At the r2SCAN meta-GGA level, Y2Rh3GaSi4 in P-4m2 shows an interband part of Im ε(ω) at a photon energy of 0.5 eV of 65, an interband part of Im ε(ω) at a photon energy of 0.75 eV of 41, an interband part of Im ε(ω) at a photon energy of 1 eV of 29, an interband part of Im ε(ω) at a photon energy of 1.25 eV of 23, an interband part of Im ε(ω) at a photon energy of 1.5 eV of 17 and an interband part of Im ε(ω) at a photon energy of 2 eV of 12.